First-principles data

| compound | space group | system | method | remark | result |
|---|---|---|---|---|---|
| BaSr3Au8Al4Sn4 | I4mm | - | SOGGA11 | doubtful | density of states N(E) averaged over approximately E$_F$ ± 0.4 eV 0.424 states/eV per atom |
| Ca$_2$AgIn | Fm$\bar{3}$m, #225 | - | mBEEF | - | density of states N(E) averaged over approximately E$_F$ ± 0.4 eV 0.600 states/eV per atom |
| PtNb$_2$Se$_6$ | C2/m, #12 | neutral vacancy on the Se sublattice (VSe) (site 1 of 3), 27-atom supercell | rVV10 | - | density of states N(E) averaged over approximately E$_F$ ± 0.4 eV 0.348 states/eV per atom |
| Mg$_3$Hf$_3$Zr | P6$_3$/m, #176 | neutral vacancy on the Hf sublattice (VHf), 28-atom supercell | HSE06 | - | density of states N(E) averaged over approximately E$_F$ ± 0.4 eV 0.655 states/eV per atom |
| epsilon-titanium(II) oxide | - | Pb dopant on a Ti site (PbTi) (3-fold site), site fraction 1/18 | HSE03 | - | density of states N(E) averaged over approximately E$_F$ ± 0.4 eV 0.152 states/eV per atom |
| HfTa$_3$C$_4$ | I4/mmm, #139 | - | r2SCAN | - | density of states N(E) averaged over approximately E$_F$ ± 0.4 eV 0.276 states/eV per atom |
| Sc$_8$CN$_3$ | R$\bar{3}$m, #166 | - | PBEsol | - | density of states N(E) averaged over approximately E$_F$ ± 0.4 eV 0.689 states/eV per atom |
| MgPdNiIn | F-43m | Cu substituting for Pd, 25% Cu | r2SCAN | - | density of states N(E) averaged over approximately E$_F$ ± 0.4 eV 0.465 states/eV per atom |
| HfZr$_3$Sn$_2$N$_2$ | P3m1, #156 | Na dopant on a Zr site (NaZr) (site 1 of 3), site fraction 1/12 | PBEsol | - | density of states N(E) averaged over approximately E$_F$ ± 0.4 eV 0.441 states/eV per atom |
| ScTi$_7$In$_2$C$_4$P$_2$ | P3m1, #156 | pair in the middle configuration | HISS | - | density of states N(E) averaged over approximately E$_F$ ± 0.4 eV 0.343 states/eV per atom |
| SnGe$_5$Si$_8$ | R3m, #160 | neutral interstitial Ge (Ge$_\text{i}$), 42-atom supercell | r2SCAN | - | density of states N(E) averaged over approximately E$_F$ ± 0.4 eV 0.123 states/eV per atom |
| Ca5Ir3O12 | P-62m | Mg substituting for Ca (7-fold site), 1 in 10 | rev-vdW-DF2 | - | density of states N(E) averaged over approximately E$_F$ ± 0.4 eV 0.540 states/eV per atom |
| Sr$_4$Cu$_4$ScAl$_3$N$_4$ | I4mm, #107 | - | r2SCAN | - | density of states N(E) averaged over approximately E$_F$ ± 0.4 eV 0.255 states/eV per atom; mixing enthalpy with respect to P4/nmm SrCuAlN and P4/nmm SrCuScN 0.930 meV/atom |
| Mg2Ti4CN | P-3m1 | P substituting for C, 1 in 4 | HSE06 | - | density of states N(E) averaged over approximately E$_F$ ± 0.4 eV 0.435 states/eV per atom |
| ordered V$_3$Sn$_{0.5}$Ge$_{0.5}$ | Pm$\bar{3}$, #200 | neutral vacancy on the Sn sublattice (v$_\text{Sn}$), 32-atom supercell | r2SCAN | - | density of states N(E) averaged over approximately E$_F$ ± 0.4 eV 1.289 states/eV per atom |
| In$_5$Al | Cmmm, #65 | - | HSE12 | doubtful | density of states N(E) averaged over approximately E$_F$ ± 0.4 eV 0.404 states/eV per atom |
| Rh$_3$NiZn$_4$ | P4/mmm, #123 | Au dopant on a Rh site (AuRh) (8-fold site), site fraction 1/12 | HSE03 | doubtful | density of states N(E) averaged over approximately E$_F$ ± 0.4 eV 0.332 states/eV per atom |
| Ni2B | I4/mcm | - | LDA | - | density of states N(E) averaged over approximately E$_F$ ± 0.4 eV 0.648 states/eV per atom |
| Au$_3$Ag$_2$Bi$_3$ | P6$_3$/mcm, #193 | - | HSE06 | - | density of states N(E) averaged over approximately E$_F$ ± 0.4 eV 0.334 states/eV per atom |
| Sc$_2$AuAg$_3$ | P4mm, #99 | In dopant on an Au site (InAu), site fraction 1/4 | r2SCAN | - | density of states N(E) averaged over approximately E$_F$ ± 0.4 eV 0.314 states/eV per atom |
| BaIrIn$_4$ | Pmma, #51 | Hg dopant on an In site (HgIn) (next to 2 Ir), site fraction 1/16 | r2SCAN | - | density of states N(E) averaged over approximately E$_F$ ± 0.4 eV 0.403 states/eV per atom |
| Sr$_2$Au$_3$Al$_4$Sb | P$\bar{4}$m2, #115 | neutral vacancy on the Au sublattice (VAu) (4-fold site), 30-atom supercell | r2SCAN | - | density of states N(E) averaged over approximately E$_F$ ± 0.4 eV 0.360 states/eV per atom |
| TiVO$_4$ | I4$_1$md, #109 | As dopant on an O site (As$_\text{O}$) (next to 1 Ti and 2 V), site fraction 1/24 | PBEsol | doubtful: the cell isn't fully relaxed | density of states N(E) averaged over approximately E$_F$ ± 0.4 eV 0.375 states/eV per atom; DOS spin polarization near E$_F$ 73.33 %; net spin magnetization integrated over the cell 9 μ_B; largest atomic spin magnetic moment 1.243 μ_B |
| Mg$_3$PdAl | Pmmn, #59 | - | rev-vdW-DF2 | - | density of states N(E) averaged over approximately E$_F$ ± 0.4 eV 0.349 states/eV per atom |
| Au$_3$Cu$_{13}$ | Amm2, #38 | Pt dopant on an Au site (PtAu) (next to 2 Au and 10 Cu), site fraction 1/6 | BEEF-vdW | - | density of states N(E) averaged over approximately E$_F$ ± 0.4 eV 0.289 states/eV per atom |
| Nb$_3$Au | Pm$\bar{3}$n, #223 | La dopant on a Nb site (LaNb), with 16.7% lanthanum | LDA | - | density of states N(E) averaged over approximately E$_F$ ± 0.4 eV 0.971 states/eV per atom |
| Sc$_6$IrTe$_2$ | P31m, #157 | Se dopant on a Te site (SeTe), site fraction 1/12 | PBEsol | - | density of states N(E) averaged over approximately E$_F$ ± 0.4 eV 1.003 states/eV per atom |
| MnCoNiSe3 | - | P substituting for Se (next to 2 Mn and 3 Ni) in a sheet, 1 in 18 | r2SCAN | doubtful: the cells may be in different spin or electronic states, so their differences needn't come from the stated change | density of states N(E) averaged over approximately E$_F$ ± 0.4 eV 0.494 states/eV per atom; DOS spin polarization near E$_F$ 29.10 %; net spin magnetization integrated over the cell 31.73 μ_B; largest atomic spin magnetic moment 3.946 μ_B |
| La2Cu2Ga | C2/m | - | PBEsol | doubtful: it relaxed to a cell whose proportions differ from the given one's by over 8% | density of states N(E) averaged over approximately E$_F$ ± 0.4 eV 0.887 states/eV per atom |
| A15 V3Si | Pm-3n | - | optB86b-vdW | - | density of states N(E) averaged over approximately E$_F$ ± 0.4 eV 1.276 states/eV per atom |
| Au$_6$CuInSn$_8$ | P$\bar{3}$m1, #164 | neutral interstitial Au (Au$_\text{i}$), 48-atom supercell | PBEsol | - | density of states N(E) averaged over approximately E$_F$ ± 0.4 eV 0.364 states/eV per atom |
| TiSn$_3$NbS$_{10}$ | P3m1, #156 | neutral S antisite on the Sn site (SSn) (site 1 of 3), 45-atom supercell | HSE06+D3(BJ) | - | density of states N(E) averaged over approximately E$_F$ ± 0.4 eV 0.170 states/eV per atom |